First-principles data

Q: What does PBEsol give for Cd3Zn6Se3AsTe5 (Cm) (widely separated impurity pair) (remark: doubtful: the reference from which the result counts may be unsound)?
A: The binding energy Eb of the defect pair (negative for attraction) is 0.020 eV.

Task: estimate the HSE06 result for a neutral vacancy on the Hg sublattice (VHg) in HgMnO3 (R-3) (40 atoms per supercell).
Answer: computed largest gap near EF 1.902 eV, computed HOMO-LUMO energy gap ΔEHL 0.446 eV, total spin magnetic moment of the cell 2 μB and largest atomic spin magnetic moment 2.781 μB

Q: What does HSE06+D3 give for an ultrathin sheet of Mo2S2SeTe (C2/m) (2-layer stack)?
A: The IP is 6.0 eV.

Task: estimate the PBEsol+DMFT result for Ti3Nb (Amm2).
Answer: maximum PM-phase persistent d-shell moment 0.232 μB, highest instantaneous on-site magnetic moment of the d electrons 1.765 μB and quasiparticle mass enhancement 1/Z 1.212

Q: What does r²SCAN give for substitutional Re on the Mn site (ReMn) (next to 6 Al and 6 Mn) in gamma2-Mn5Al8 (R3m) (1-in-10 replacement)?
A: The unit cell dimension a is 12.84 Å, the cell length c is 7.923 Å, the average distance from the dopant site to its 12 nearest neighbors is 2.721 Å and the relative change in mean atomic volume is 1.149 %.

Task: estimate the TPSS result for KLaZr2O6 (I-42m).
Answer: computed band gap Eg 3.8 eV

Q: What does LDA give for the (101) face of MoCr4 (I4/m) (10.6 Å thick film)?
A: The surface energy γ is 3.8 J m⁻².

Task: estimate the PBEsol result for a neutral vacancy on the Co sublattice (VCo) (site 2 of 3) in FeCo3B4 (Pm) (32 atoms per supercell).
Answer: density of states N(E) averaged over approximately EF ± 0.4 eV 0.608 states/eV per atom, degree of spin polarisation around EF -20.56 %, total spin magnetic moment of the cell 2.743 μB and largest atomic spin magnetic moment 0.769 μB

Q: What does SCAN+rVV10 give for NbW2Mo (Immm)?
A: The density of states N(E) averaged over approximately EF ± 0.4 eV is 0.433 states/eV per atom.

Q: What does r²SCAN give for Ga4Al3N3P4 (Cm)?
A: The unit cell dimension a is 6.140 Å, the unit-cell edge length b is 3.545 Å and the cell length c is 20.58 Å.

Q: What does optPBE-vdW give for SrMg3SnN4 (Cm) (remark: doubtful)?
A: The hole effective mass mh* harmonically averaged over directions is 1.185 m_e.

Q: What does PBEsol give for Ba5CaMg4 (P4/mmm)?
A: The stiffness matrix element C33 is 21.92 GPa, the stiffness matrix element C44 is 17.24 GPa, the Poisson's ratio from the Hill-averaged bulk and shear moduli is 0.224, the longitudinal wave velocity of the polycrystalline aggregate is 3.059 km/s, the transverse acoustic velocity vT in polycrystalline form is 1.824 km/s and the elastic Debye temperature θD is 173.8 K.